DFT results

r2SCAN (Freysoldt) gives three-coordinated O vacancy next to the Ti dopant in HfO2 (Δμ(O) = −1 eV) a trap depth Et for the first electron of 1.84 eV, an optical trap depth E_opt for the first electron of 2.87 eV, an effective correlation energy U of 0.376 eV and a binding energy of 0.436 eV. DFT-PBE gives Au4BaCa3(010) [P2/c] a surface energy σ of 0.34 J/m2. r2SCAN+rVV10 gives AgPdRa2 [Fm-3m] a magnetization M of 0.00 μB per atom. DFT-r2SCAN predicts that Ge7Rh3 [Im-3m] has a magnetization M of 0.00 μB per atom. DFT-PBE predicts that Mg2Sc [P-3m1] has a largest local moment of 0.24 μB, a saturation magnetization of 0.06 T, an absolute DOS spin polarization at EF of 26 % and a min(E_non-FM) − EFM of 1 meV per magnetic atom. r2SCAN+rVV10 predicts that S2TlY [R-3m] has a ρ of 5.76 g/cm^3, a decomposition energy ΔEd (compound minus competing phases) of -38 meV per atom and an E_coh per atom of 4.95 eV/atom. r2SCAN+rVV10 predicts that Na2PbCl6 [P312] has a ρ of 3.27 g/cm^3, a decomposition energy ΔEd (compound minus competing phases) of 37 meV per atom and an E_coh per atom of 2.92 eV/atom. r2SCAN+rVV10 predicts that OSeTh(001) [P4/nmm] has an IP from the functional used for the slab of 6.20 eV and an electron affinity (EA) from the exchange-correlation functional used for the slab of 5.03 eV. DFT-r2SCAN predicts that the (01-12) surface of Ni4Ga5Sn [P3m1] (no spin) has a surface energy σ of 1.24 J/m2. DFT-r2SCAN predicts that CCl2La2Li(10-12) [P-3m1] has a vacuum work function of 1.84 eV. r2SCAN+rVV10 gives Ti4CH3(01-18) [R-3m] a surface energy σ of 1.97 J/m2. DFT-r2SCAN predicts that Al2LaPd [Cmcm] has an atomic volume of 21.5 Å^3/atom.